DFT results

an Al dangling bond (backed by three N) near the interface of Si3N4 on the polar faces of Al0.25Ga0.75N (0.7 Å into the Al0.25Ga0.75N from interface 1, the metal face, (0001), of Al0.25Ga0.75N against Si3N4, total charge 0, reaction: among the atoms of Al-H + HF, a step that breaks Al-H and N-H and forms H-H) was studied in r²SCAN (remark: one path at one site in one model; not checked against measurements), where its energy of the initial state relative to the neutral passivated site alone and HF in the gas equals -0.96 eV, its energy of the final state relative to the neutral passivated site alone and HF in the gas equals -1.14 eV and its reaction energy from separated reactants to separated products equals -1.96 eV.
A Si dangling bond (backed by two Si and one Ge, a centre of the Pb family) near the interface of SiO2/Si0.75Ge0.25(001) strained to Si (0.9 Å into the Si0.75Ge0.25 from interface 1, total charge 0, reaction: Si-H + HF → Si-F + H2) was studied in RPBE (remark: one path at one site in one model; not checked against measurements), where its energy of the initial state relative to the neutral passivated site alone and HF in the gas equals 0.15 eV, its energy of the transition state relative to the neutral passivated site alone and HF in the gas equals 1.56 eV and its reaction energy from separated reactants to separated products equals -0.76 eV.
Within r2SCAN+rVV10, a Si dangling bond (backed by three Si, a centre of the Pb family) near the interface of interface model 2 of SiO2 on Si(001) (1.2 Å into the Si from interface 2, total charge 0, reaction: Si-H + HF → Si-F + H2) (remark: one path at one site in one model; not checked against measurements) is found to have an energy of the initial state relative to the neutral passivated site alone and HF in the gas of -0.25 eV, an energy of the transition state relative to the neutral passivated site alone and HF in the gas of 1.32 eV and a reaction energy from separated reactants to separated products of -0.85 eV.
Within HSE06, a near-interface Si dangling bond backed by three N, Si3N4 on the polar faces of GaN (5.1 Å into the amorphous Si3N4 from interface 2, the N face, (000-1), of GaN against Si3N4, total charge 0, reaction: Si-H + HF → Si-F + H2) (remark: one path at one site in one model; not checked against measurements) is found to have an energy of the initial state relative to the neutral passivated site alone and HF in the gas of 0.23 eV, an energy of the transition state relative to the neutral passivated site alone and HF in the gas of 1.98 eV, an energy of the final state relative to the neutral passivated site alone and HF in the gas of 1.23 eV and a reaction energy from separated reactants to separated products of -1.07 eV.
Within r2SCAN+rVV10, a threefold-coordinated As with a dangling bond (bonded to one Al, one Ga and one In) near the interface of Al2O3 on As-terminated (001) In0.5Ga0.5As (1.0 Å into the In0.5Ga0.5As from interface 2, the lower As-terminated (001) face of In0.5Ga0.5As against Al2O3, total charge 0, reaction: As-H + HF → As-F + H2) (remark: one path at one site in one model; an end point may not be fully relaxed; the path dips below its start; not checked against measurements) is found to have an energy of the initial state relative to the neutral passivated site alone and HF in the gas of -0.28 eV.
Within HISS, Si_2O≡Si dangling bond near the interface in Si(001)/SiO2/HfO2 (0.5 Å into the Si from interface 4, the lower (001) face of Si against SiO2, total charge 0, reaction: among the atoms of Si-H + HF, a step that breaks Si-H, O-H and Hf-F and forms Si-F, Hf-H and H-H) (remark: one path at one site in one model; the start differs between HSE06 and r2SCAN; not checked against measurements) is found to have an energy of the initial state relative to the neutral passivated site alone and HF in the gas of -1.96 eV.
Si DB with N_2O backbonding near the Si2N2O/Si(001) interface (3.5 Å into the amorphous Si2N2O from interface 1, total charge 0, reaction: Si-H + HF → Si-F + H2) was studied in RPBE (remark: one path at one site in one model; not checked against measurements), where its energy of the initial state relative to the neutral passivated site alone and HF in the gas equals 0.56 eV, its energy of the transition state relative to the neutral passivated site alone and HF in the gas equals 1.90 eV and its reaction energy from separated reactants to separated products equals -0.95 eV.
Within r2SCAN+rVV10, a near-interface Si dangling bond with two C and one N back-bonds at nitrided SiO2 on 4H-SiC(11-20) (0.6 Å into the 4H-SiC from interface 1, total charge 0, reaction: Si-H + HF → Si-F + H2) (remark: one path at one site in one model; not checked against measurements) is found to have an energy of the initial state relative to the neutral passivated site alone and HF in the gas of -0.10 eV, an energy of the transition state relative to the neutral passivated site alone and HF in the gas of 1.10 eV and a reaction energy from separated reactants to separated products of -1.50 eV.
Within HISS, a Ga dangling bond (backed by three N) near the interface of Al2O3 on Al0.25Ga0.75N(0001) (0.9 Å into the Al0.25Ga0.75N from interface 1, the Ga face, (0001), of Al0.25Ga0.75N against Al2O3, total charge 0, reaction: Ga-H + HF → Ga-F + H2) (remark: one path at one site in one model; an end point may not be fully relaxed; not checked against measurements) is found to have an energy of the initial state relative to the neutral passivated site alone and HF in the gas of 0.60 eV, an energy of the transition state relative to the neutral passivated site alone and HF in the gas of 0.93 eV and a reaction energy from separated reactants to separated products of -0.89 eV.
Within RPBE, a Si dangling bond with two Ge back bonds and one O back bond near the interface between a HfO2/SiO2 stack and Si0.75Ge0.25(001) strained to the Si lattice constant (0.4 Å into the Si0.75Ge0.25 from interface 4, the lower (001) face of Si0.75Ge0.25 against SiO2, total charge 0, reaction: Si-H + HF → Si-F + H2) (remark: one path at one site in one model; not checked against measurements) is found to have an energy of the initial state relative to the neutral passivated site alone and HF in the gas of -0.29 eV, an energy of the transition state relative to the neutral passivated site alone and HF in the gas of 1.39 eV and a reaction energy from separated reactants to separated products of -1.13 eV.
Within RPBE, a Si dangling bond (backed by three Si, a model of the Pb1 centre) near the interface of Si4O5N2 on Si(001) (1.0 Å into the Si from interface 2, total charge 0, reaction: Si-H + HF → Si-F + H2) (remark: one path at one site in one model; not checked against measurements) is found to have an energy of the initial state relative to the neutral passivated site alone and HF in the gas of 0.89 eV, an energy of the transition state relative to the neutral passivated site alone and HF in the gas of 2.10 eV, an energy of the final state relative to the neutral passivated site alone and HF in the gas of 0.45 eV and a reaction energy from separated reactants to separated products of -0.49 eV.
Within HSE06, an unsaturated bond on a Si atom bonded to three other Si atoms, close to the interface of Al2O3 on Si(001) (0.9 Å into the Si from interface 1, the upper (001) face of Si against Al2O3, total charge 0, reaction: Si-H + HF → Si-F + H2) (remark: one path at one site in one model; the bonds that change differ from those named; not checked against measurements) is found to have an energy of the initial state relative to the neutral passivated site alone and HF in the gas of -0.12 eV, an energy of the transition state relative to the neutral passivated site alone and HF in the gas of 1.75 eV, an energy of the final state relative to the neutral passivated site alone and HF in the gas of -0.11 eV and a reaction energy from separated reactants to separated products of -0.68 eV.
Within r2SCAN+rVV10, Ge_2O≡Ge dangling bond near the Ge(001)/GeO2 interface (0.9 Å into the Ge from interface 1, total charge 0, reaction: Ge-H + HF → Ge-F + H2) (remark: one path at one site in one model; not checked against measurements) is found to have an energy of the initial state relative to the neutral passivated site alone and HF in the gas of -0.36 eV, an energy of the transition state relative to the neutral passivated site alone and HF in the gas of 1.19 eV, an energy of the final state relative to the neutral passivated site alone and HF in the gas of -0.45 eV and a reaction energy from separated reactants to separated products of -0.45 eV.